Simulation summary

Formula  Space group  System  Theory  Remark  Result
substitutional B on the W site in amorphous W$_{4}$N  -  average over sites  r2SCAN meta-GGA  a learned potential made the glass  Bader charge of B -0.65 e; Bader volume of B 10.2 Å³; magnetic moment of B 0 μB; distance from B to its nearest atom 2.06 Å
added boron atom in amorphous Ti$_{42}$Si$_{8}$N$_{50}$  -  in one cell, at the highest saddle of the easiest endless path, with nearby atoms N 1.50, N 1.55, Ti 2.24, Ti 2.44, Ti 2.44, Ti 2.46, Ti 2.83 Å away  r2SCAN meta-GGA  a learned potential made the glass  Bader charge of B 1.09 e; rough partial volume of B -0.3 Å³; largest displacement of a host atom (one of N) 0.49 Å
TiSi$_{2}$  Cmcm  boron interstitial migration, on the way B takes a site of Si and pushes that atom out, at the highest saddle for diffusion along [001], B next to 2 Ti and 4 Si  r2SCAN meta-GGA  -  Bader charge of B -1.72 e; Bader volume of B 11.5 Å³
Ru$_{2}$Al$_{3}$  I4/mmm  boron interstitial migration, highest saddle on the diffusion path lying in the (001) plane, nearest neighbours of B: 2 Ru, 3 Al, host Al displaced from lattice positions  r2SCAN meta-GGA  -  Bader charge of B -0.60 e; Bader volume of B 9.7 Å³